adsorbed N2H4 → adsorbed NH2NH + adsorbed H on Ru(0001) bearing 1.9 adsorbed chd per nm², 1.59 nm² cell, chd: 1,3-cyclohexadiene by optB88-vdW//rev-vdW-DF2 (remark: the same calculation in rev-vdW-DF2 missed its lab check on clean surfaces' barriers; the clean surface's cell may differ in width) => TS energy shift, covered minus clean surface, gas-referenced 0.28 eV